DFT results

gas-phase CH3CF3 fragmenting into CF3CH2 and atomic hydrogen, parent molecule: 1,1,1-trifluoroethane by PBE0-D3(BJ)//ωB97X-D3(BJ) (remark: not checked against measurements) => BDE(0 K) 4.35 eV
gas-phase dissociation GeH2(NMe2) → GeH2 + NMe2 by r2SCAN-D4//ωB97X-D3(BJ) (remark: not checked against measurements) => BDE(0 K) 2.15 eV
dissociation of gaseous Mg(NCO)2 into Mg(NCO) and NCO by PBE0-D3(BJ)//ωB97X-D3(BJ) (remark: not checked against measurements) => BDE(0 K) 4.59 eV
dissociation of gaseous GaCl2(PH3) into GaCl2 and PH3 by B2GP-PLYP-D3(BJ)//ωB97X-D3(BJ) (remark: not checked against measurements) => BDE(0 K) 0.50 eV
gas-phase dissociation HfCp2H2 → HfCp2H + H by r2SCAN-D4//ωB97X-D3(BJ) (remark: not checked against measurements) => BDE(0 K) 3.04 eV
gas-phase dissociation AlH(SiMe3) → Al(SiMe3) + H by CCSD(T)//ωB97X-D3(BJ) (remark: not checked against measurements) => BDE(0 K) 2.28 eV
the gas-phase dissociation Ba(OH)2 → Ba(OH) + OH by B2GP-PLYP-D3(BJ)//ωB97X-D3(BJ) (remark: not checked against measurements) => BDE(0 K) 4.44 eV
gas-phase dissociation RuCp(CO) → Ru(CO) + Cp by PBE0-D3(BJ)//ωB97X-D3(BJ) (remark: not checked against measurements) => BDE(0 K) 3.48 eV
gas-phase HOF fragmenting into OH and atomic fluorine by CCSD(T)//ωB97X-D3(BJ) (remark: not checked against measurements) => BDE(0 K) 1.99 eV
dissociation of gaseous Fe(O2CH)2 into Fe(O2CH) and O2CH by ωB97M-V//ωB97X-D3(BJ) (remark: not checked against measurements; a ground state's spin is unsure) => BDE(0 K) 5.13 eV
the gas-phase dissociation CaCl → Ca + Cl by PBE0-D3(BJ)//ωB97X-D3(BJ) (remark: not checked against measurements) => BDE(0 K) 4.29 eV
gas-phase CH3CHF2 fragmenting into CHF2CH2 and atomic hydrogen, parent molecule: 1,1-difluoroethane by B2GP-PLYP-D3(BJ)//ωB97X-D3(BJ) (remark: not checked against measurements) => BDE(0 K) 4.36 eV
the gas-phase dissociation CrCl → Cr + Cl by PBE0-D3(BJ)//ωB97X-D3(BJ) (remark: not checked against measurements) => BDE(0 K) 3.76 eV
In–SiH3O bond cleavage in gas-phase In(OSiH3) by CCSD(T)//ωB97X-D3(BJ) (remark: not checked against measurements) => BDE(0 K) 4.51 eV
gas-phase dissociation In(NMe2)2 → In(NMe2) + NMe2 by r2SCAN-D4//ωB97X-D3(BJ) (remark: not checked against measurements) => BDE(0 K) 0.66 eV
the gas-phase dissociation HfHCl → HfH + Cl by PBE0-D3(BJ)//ωB97X-D3(BJ) (remark: not checked against measurements) => BDE(0 K) 5.25 eV
gas-phase dissociation GaMe2(GeH3) → GaMe2 + GeH3 by PBE0-D3(BJ)//ωB97X-D3(BJ) (remark: not checked against measurements) => BDE(0 K) 2.85 eV
gas-phase dissociation Ru(dmbd)(CO)2 → Ru(CO)2 + dmbd, dmbd: 2,3-dimethylbutadiene by r2SCAN-D4//ωB97X-D3(BJ) (remark: not checked against measurements) => BDE(0 K) 2.85 eV
gas-phase dissociation GeH2Ph → GeH2 + Ph by ωB97M-V//ωB97X-D3(BJ) (remark: not checked against measurements) => BDE(0 K) 2.58 eV
gas-phase dissociation TiCpCl2 → TiCpCl + Cl by CCSD(T)//ωB97X-D3(BJ) (remark: not checked against measurements) => BDE(0 K) 4.56 eV
dissociation of gaseous CuBr into Cu and Br atoms by CCSD(T)//ωB97X-D3(BJ) (remark: not checked against measurements; includes a large, rough spin-orbit shift) => BDE(0 K) 3.28 eV
gas-phase SbH2Br fragmenting into SbH2 and atomic bromine by ωB97M-V//ωB97X-D3(BJ) (remark: not checked against measurements) => BDE(0 K) 2.60 eV
gas-phase YOBr fragmenting into YO and atomic bromine by ωB97M-V//ωB97X-D3(BJ) (remark: not checked against measurements) => BDE(0 K) 4.12 eV
gas-phase dissociation SiMe2(OSiMe3)2 → (CH3)3SiOSi(CH3)OSi(CH3)3 + CH3, parent molecule: octamethyltrisiloxane by B2GP-PLYP-D3(BJ)//ωB97X-D3(BJ) (remark: not checked against measurements) => BDE(0 K) 3.98 eV
dissociation of gaseous SbF into Sb and F atoms by PBE0-D3(BJ)//ωB97X-D3(BJ) (remark: not checked against measurements) => BDE(0 K) 4.07 eV
gas-phase TiH4 fragmenting into TiH3 and atomic hydrogen by B2GP-PLYP-D3(BJ)//ωB97X-D3(BJ) (remark: not checked against measurements) => BDE(0 K) 2.27 eV
gas-phase dissociation GaMe2(OH2) → GaMe2 + H2O by CCSD(T)//ωB97X-D3(BJ) (remark: not checked against measurements) => BDE(0 K) 0.29 eV
dissociation of gaseous GeCl(NH2) into GeCl and NH2 by B2GP-PLYP-D3(BJ)//ωB97X-D3(BJ) (remark: not checked against measurements) => BDE(0 K) 3.76 eV
gas-phase dissociation GaF3(py) → GaF3 + pyridine, py: pyridine by PBE0-D3(BJ)//ωB97X-D3(BJ) (remark: not checked against measurements) => BDE(0 K) 1.72 eV
gas-phase dissociation SiMe2(SiH3) → SiMe(SiH3) + CH3 by r2SCAN-D4//ωB97X-D3(BJ) (remark: not checked against measurements) => BDE(0 K) 2.96 eV
gas-phase dissociation Ru(MeCp)(NH2) → Ru(MeCp) + NH2 by r2SCAN-D4//ωB97X-D3(BJ) (remark: not checked against measurements) => BDE(0 K) 4.01 eV
gas-phase CH2FBr fragmenting into CH2F and atomic bromine by B2GP-PLYP-D3(BJ)//ωB97X-D3(BJ) (remark: not checked against measurements) => BDE(0 K) 2.83 eV